Simulation summary

YNiGa2Al2 (Cmcm, no. 63); r2SCAN meta-GGA; field gradient Vzz (Al): 2.41 ×10²¹ V/m²; field gradient's asymmetry (Al): 0.66; quadrupole coupling size (Al): 8.55 MHz; highest NQR line (Al): 2.40 MHz
Ni12ZnB5 (Immm, no. 71); r2SCAN meta-GGA; field gradient Vzz (Zn): -2.69 ×10²¹ V/m²; field gradient's asymmetry (Zn): 0.56; quadrupole coupling size (Zn): 7.95 MHz; highest NQR line (Zn): 2.26 MHz
Ca3YHf2As6 (C2/m, no. 12); r2SCAN meta-GGA; field gradient Vzz (Y): -0.79 ×10²¹ V/m²; field gradient's asymmetry (Y): 0.02; field gradient Vzz (Hf): -2.94 ×10²¹ V/m²; field gradient's asymmetry (Hf): 0.02; quadrupole coupling size (Hf): 240 MHz; highest NQR line (Hf): 51.4 MHz
CaNi4Zn (P-6m2, no. 187); r2SCAN meta-GGA; field gradient Vzz (Ca): 1.69 ×10²¹ V/m²; field gradient's asymmetry (Ca): 0.00; quadrupole coupling size (Ca): 1.66 MHz; highest NQR line (Ca): 0.356 MHz; field gradient Vzz (Zn): -8.21 ×10²¹ V/m²; field gradient's asymmetry (Zn): 0.00